Computed values

r²SCAN on r²SCAN+rVV10 geometries run on hydroxylated monoclinic HfO2(-111), with 2.3 terminal OH and 2.3 bridging OH per nm², surface Hf atom (bonded to 6 O, and to O of the adsorbate; 1.8 Å below the adsorbate-free surface's top heavy atom) beside intact adsorbed MeOH, coverage 0.76 per nm² finished: Bader atomic charge q(Hf) in the electronic ground state = 2.67 e, Bader charge of Hf with the core hole (hole charge included) = 2.81 e